When VWMoMn (P4/nmm) is calculated with MACE-MPA-0 (machine-learned potential), the ΔE relative to the F-43m configuration is 6.074 meV atom⁻¹.
When MoMnAs (No. 131) is calculated with AM05 (remark: doubtful: it includes the strain energy of another functional's geometry), the ΔE relative to the F-43m configuration is 195.5 meV atom⁻¹.
We ran LDA on VMnFeMg (No. 131) (remark: doubtful: it includes the strain energy of another functional's geometry) and found that its ΔE relative to the F-43m configuration is 21.68 meV atom⁻¹.
We ran LAK on ZrNH (No. 129) (remark: doubtful: it includes the strain energy of another functional's geometry) and found that its ΔE relative to the F-43m configuration is 165.7 meV atom⁻¹.
When TaCoNiGa (No. 131) is calculated with HSE06 (remark: doubtful: it includes the strain energy of another functional's geometry), the ΔE relative to the F-43m configuration is -229.8 meV atom⁻¹.
We ran PET-OMAD-S (machine-learned potential) on LiZrIrSn (No. 131) and found that its ΔE relative to the F-43m configuration is 242.4 meV atom⁻¹.
We ran HSE06 on ordered Sn0.5Si0.5O2 (No. 91) and found that its ΔE relative to the F-43m configuration is 32.61 meV atom⁻¹.
We ran PET-OMat-S (machine-learned potential) on HfPtCuIn (No. 131) and found that its ΔE relative to the F-43m configuration is 160.3 meV atom⁻¹.
We ran r2SCAN on ZrRuFeSn (No. 215) and found that its ΔE relative to the F-43m configuration is -6.098 meV atom⁻¹.
When MgZrRuRh (P-42m) is calculated with BEEF-vdW (remark: doubtful: it includes the strain energy of another functional's geometry), the ΔE relative to the F-43m configuration is 12.12 meV atom⁻¹.
We ran r²SCAN+SOC on AgSnBi (P-43m) (remark: doubtful: it includes the strain energy of another functional's geometry) and found that its ΔE relative to the F-43m configuration is -3.711 meV atom⁻¹.
When Sc6AlGaO (No. 129) is calculated with HSE06 (remark: doubtful: it includes the strain energy of another functional's geometry), the ΔE relative to the F-43m configuration is 0.287 meV atom⁻¹.
When HfRuRhIn (No. 131) is calculated with r2SCAN, the ΔE relative to the F-43m configuration is -3.362 meV atom⁻¹.